DFT results

- amorphous 2:1:2 indium-gallium-zinc oxide, hydroxyl's O at interstitial H (charge -1; with two electrons trapped on metals): HSE06 ΔSCF on r²SCAN geometries (remark: a learned potential made the glass; most sites may ionize in a larger cell; some sites aren't minima in HSE06; most sites include a lasting rearrangement of the glass; most sites are probably less stable than at charge +1) O 1s ΔBE spread (1σ over 30 sites) 0.46 eV
- InGaZnO$_4$ (amorphous, quench rate = 3 K/ps), hydroxyl's O at interstitial H (charge -1; with two electrons trapped on metals): HSE06 ΔSCF on r²SCAN geometries (remark: a learned potential made the glass; some sites may ionize in a larger cell; some sites aren't minima in HSE06; most sites include a lasting rearrangement of the glass; most sites are probably less stable than at charge +1) O 1s ΔBE spread (1σ over 33 sites) 0.57 eV
- a-Ga-Zn-O (cation ratio Ga:Zn = 1:5), O atom (of those within 4 Å) whose 1s level changes most at an O vacancy holding one H (charge +1): r²SCAN ΔSCF (remark: not checked against measurements; a learned potential made the glass; some sites include a lasting rearrangement of the glass) O 1s ΔBE spread (1σ over 22 sites) 0.52 eV
- amorphous In-Ga oxide (In:Ga = 1:1), hydroxyl's O at interstitial H (charge -1; with two electrons trapped on metals): LAK ΔSCF on r²SCAN geometries (remark: a learned potential made the glass; some sites may ionize in a larger cell; some sites aren't minima in HSE06; most sites include a lasting rearrangement of the glass; most sites are probably less stable than at charge +1) O 1s ΔBE spread (1σ over 32 sites) 0.54 eV
- a-In-Ga-O (cation ratio In:Ga = 2:1), O atom (of those within 4 Å) whose 1s level changes most at an O vacancy (charge +2): r²SCAN ΔSCF (remark: not checked against measurements; a learned potential made the glass; some sites aren't minima in HSE06; some sites include a lasting rearrangement of the glass) O 1s ΔBE spread (1σ over 35 sites) 0.42 eV
- a-In-Zn-O (cation ratio In:Zn = 2:1), O atom (of those within 4 Å) whose 1s level changes most at an O vacancy holding one H (charge +1): HSE06 ΔSCF on r²SCAN geometries (remark: not checked against measurements; a learned potential made the glass; some sites aren't minima in HSE06; some sites include a lasting rearrangement of the glass) O 1s ΔBE spread (1σ over 24 sites) 0.38 eV
- amorphous In-Ga-Zn oxide (In:Ga:Zn = 10:1:1), hydroxyl's O at interstitial H (charge -1; with two electrons trapped on metals): LAK ΔSCF on r²SCAN geometries (remark: a learned potential made the glass; most sites may ionize in a larger cell; some sites aren't minima in HSE06; most sites include a lasting rearrangement of the glass; most sites are probably less stable than at charge +1) O 1s ΔBE spread (1σ over 30 sites) 0.47 eV
- a-Ga-Zn-O (cation ratio Ga:Zn = 1:1), hydroxyl's O at an O vacancy holding two H (charge +2): HSE06 ΔSCF on r²SCAN geometries (remark: a learned potential made the glass; some sites include a lasting rearrangement of the glass) O 1s ΔBE spread (1σ over 8 sites) 0.29 eV